DFT results

Cd$_4$As$_2$IBr (I-42m, #121) was studied in r²SCAN+rVV10, where its density equals 5.28 g/cm³, its energy above competing phases equals 45 meV/atom and its cohesive energy equals 2.18 eV/atom.
BaTa5Ni3 (R-3m) was studied in r²SCAN, where its density equals 12.58 g/cm³, its energy above competing phases equals 617 meV/atom, its cohesive energy equals 5.81 eV/atom and its states at Fermi level equals 0.92 per eV per atom.
Within r²SCAN, Ca6Mg3Al (P21/m) is found to have a density of 1.77 g/cm³, an energy above competing phases of 51 meV/atom, a cohesive energy of 2.20 eV/atom and a states at Fermi level of 0.71 per eV per atom.
Within r²SCAN, K2Hg(TeO3)2 (P-1) is found to have a density of 5.20 g/cm³, an energy above competing phases of 57 meV/atom and a cohesive energy of 3.41 eV/atom.
Within r²SCAN, GaSmRbH$_7$ (P2$_1$/c, #14) is found to have a density of 3.71 g/cm³ and an energy above competing phases of 51 meV/atom.
V2Pd3Au (Cm) was studied in r²SCAN, where its density equals 11.48 g/cm³, its energy above competing phases equals -12 meV/atom, its cohesive energy equals 4.47 eV/atom and its states at Fermi level equals 0.69 per eV per atom.
Within r²SCAN, HfZr4C4 (P-1) is found to have a density of 7.54 g/cm³, an energy above competing phases of 1 meV/atom and a states at Fermi level of 0.25 per eV per atom.
Within r²SCAN+U+rVV10, NiSb3O6 (Cmmm) is found to have a density of 6.98 g/cm³, an energy above competing phases of 253 meV/atom and a states at Fermi level of 0.11 per eV per atom.
SmCsSe$_2$ (R-3m, #166) was studied in r²SCAN+rVV10, where its density equals 5.52 g/cm³ and its energy above competing phases equals -95 meV/atom.
MoO3 (P2/c) (no spin) was studied in r²SCAN+rVV10, where its density equals 4.64 g/cm³ and its cohesive energy equals 5.73 eV/atom. Measurements on MoO3 (orthorhombic, Pnma) find a density of 4.71 g/cm³ and a cohesive energy of 2136 kJ/mol (atomization energy at 0 K).
Within r²SCAN, InFeO$_3$ (Pna2$_1$, #33) is found to have a density of 5.98 g/cm³, an energy above competing phases of 68 meV/atom and a cohesive energy of 4.82 eV/atom.
NdPd3H4 (P21212) was studied in r²SCAN+rVV10, where its density equals 8.98 g/cm³, its energy above competing phases equals 10 meV/atom and its states at Fermi level equals 0.03 per eV per atom.
Within r²SCAN, Pd$_2$Ca$_2$O$_5$ (P2$_1$/m, #11) is found to have a density of 5.64 g/cm³, an energy above competing phases of 76 meV/atom and a cohesive energy of 4.70 eV/atom.
Co$_{16}$WTi$_7$Si$_8$ (Fm-3m, #225) was studied in r²SCAN, where its density equals 7.45 g/cm³, its energy above competing phases equals 19 meV/atom, its cohesive energy equals 5.42 eV/atom and its states at Fermi level equals 0.15 per eV per atom.
CoSiTe$_3$ (R-3, #148) (spin polarization neglected) was studied in r²SCAN+rVV10, where its density equals 6.15 g/cm³ and its cohesive energy equals 3.58 eV/atom.
Within r²SCAN+U, monoclinic silver monoxide is found to have a density of 7.60 g/cm³. Measurements on it find a density of 7.5 g/cm³ (298 K).
Sc46Ta15Ag47 (Fm-3m) was studied in r²SCAN, where its density equals 7.71 g/cm³, its cohesive energy equals 4.21 eV/atom and its states at Fermi level equals 0.782 per eV per atom.
Within r²SCAN, CrNi2Ga2 (Cmcm) is found to have a density of 8.34 g/cm³, an energy above competing phases of 50 meV/atom, a cohesive energy of 3.97 eV/atom and a states at Fermi level of 0.35 per eV per atom.
AgScC (P-1, #2) was studied in r²SCAN, where its density equals 6.14 g/cm³, its energy above competing phases equals 38 meV/atom, its cohesive energy equals 5.20 eV/atom and its states at Fermi level equals 0.26 per eV per atom.
Within r²SCAN, NiFeSe4 (P2/m) is found to have a density of 6.76 g/cm³, an energy above competing phases of 25 meV/atom and a cohesive energy of 3.54 eV/atom.
CuMgV<sub>2</sub>O<sub>6</sub> (Amm2) was studied in r²SCAN+U, where its density equals 3.44 g/cm³ and its energy above competing phases equals 55 meV/atom.
Within r²SCAN, La$_3$BaO$_3$ (P4/nmm, #129) is found to have a density of 6.04 g/cm³, an energy above competing phases of 49 meV/atom, a cohesive energy of 5.77 eV/atom and a states at Fermi level of 0.55 per eV per atom.
Ru$_7$La$_3$ (P-6m2, #187) was studied in r²SCAN, where its density equals 10.06 g/cm³, its cohesive energy equals 5.66 eV/atom and its states at Fermi level equals 1.093 per eV per atom.
In3NbS6 (I-4m2) was studied in r²SCAN+rVV10, where its density equals 4.70 g/cm³, its energy above competing phases equals 16 meV/atom, its cohesive energy equals 4.22 eV/atom and its states at Fermi level equals 0.03 per eV per atom.
Ru$_2$ZnO$_5$ (Pmn2$_1$, #31) was studied in r²SCAN, where its density equals 6.69 g/cm³, its energy above competing phases equals 23 meV/atom, its cohesive energy equals 4.81 eV/atom and its states at Fermi level equals 0.29 per eV per atom.
Within r²SCAN, TiZr$_2$O$_6$ (P2$_1$2$_1$2$_1$, #19) is found to have a density of 5.08 g/cm³, an energy above competing phases of 44 meV/atom and a cohesive energy of 7.24 eV/atom.
Mn$_3$Ni$_2$MgO$_8$ (P2/m, #10) was studied in r²SCAN+U, where its density equals 4.88 g/cm³.
Sr$_4$S$_3$ (P-3m1, #164) was studied in r²SCAN, where its density equals 3.34 g/cm³, its energy above competing phases equals 2 meV/atom, its cohesive energy equals 4.40 eV/atom and its states at Fermi level equals 0.13 per eV per atom.
Within r²SCAN, Mn$_2$Ba$_2$P$_3$H (Cmcm, #63) is found to have a density of 4.25 g/cm³, an energy above competing phases of 107 meV/atom and a cohesive energy of 3.77 eV/atom.
Nb$_3$RuO$_{10}$ (I4/mmm, #139) was studied in r²SCAN, where its density equals 4.64 g/cm³, its energy above competing phases equals 55 meV/atom and its cohesive energy equals 6.23 eV/atom.
Within r²SCAN, Ge$_3$WN$_6$ (P3m1, #156) is found to have a density of 6.83 g/cm³, an energy above competing phases of -3 meV/atom and a cohesive energy of 5.09 eV/atom.
Within r²SCAN+rVV10, Mo$_3$PN$_4$ (Pnma, #62) is found to have a density of 7.37 g/cm³, an energy above competing phases of -26 meV/atom, a cohesive energy of 5.75 eV/atom and a states at Fermi level of 0.21 per eV per atom.